DFT results

compound & symmetry & case & theory & ΔE$_{sub}$ [eV] \\
\hline
CrCoGe & P63/mmc & Si substituting for Ge, 1 in 12 & DFT (PBEsol) & -0.68 \\
Pt$_3$AuSb$_8$ & R$\bar{3}$, No. 148 & point defect Si$_\text{Sb}$ (next to 1 Au, 2 Pt and 1 Sb), sublattice concentration 1/16 & DFT (PBEsol) & 0.16 \\